First-principles data

compound & symmetry & system & theory & remark & result \\
\hline
Zr$_{3}$Pd$_{12}$Cd & P4/mmm, tetragonal & point defect $\mathrm{C_{i}}$ & r2SCAN & - & binding energy E$_{b}$ of one inserted C atom -1.89 eV; effective volume of one added carbon atom 7.5 Å³; net cell magnetic moment change ΔM for one added C atom 0.00 μB \\
NdPdSb & P63/mmc & - & r2SCAN & 4f moments left out & magnetic moment per atom 0.00 μB per atom \\
Pr17Dy6InO36 & P1 & - & r2SCAN & - & volume per atom 16.8 Å³/atom \\
cation-ordered orthorhombic ZnTiN$_{2}$ & - & - & r2SCAN & - & flatness of the equilibrium crystal shape 1.02; Wulff-shape surface energy Σγ_hkl A$_{hkl}$/ΣA_hkl 1.894 J m⁻² \\
Al$_{4}$SiC$_{4}$ & Pnma, orthorhombic & - & r2SCAN & - & interband spacing to the next-higher band at the electron band edge 0.00 eV; minimum splitting between the top two valence bands near the VBM 0.00 eV; hole effective mass in the lightest direction 0.53 m₀; highest hole effective mass in any crystal direction 16.33 m₀; abs(E$_{v}$↑ − E$_{v}$↓) 0.00 eV; energy separation to the next band at the valence band maximum 0.03 eV \\
YAl$_{2}$N$_{3}$ & Cmc2$_{1}$, orthorhombic & - & HSE06 & - & computed VBM–CBM gap 3.38 eV \\
chalcopyrite CdSnP2 & I-42d & (101) surface & r2SCAN+rVV10 & - & surface energy per unit area 0.89 J m⁻² \\
Pb7BiZr8O24 & P1 & - & B3LYP & - & crystal density 7.63 g/cc; ΔE vs. competing phases 95 meV/atom \\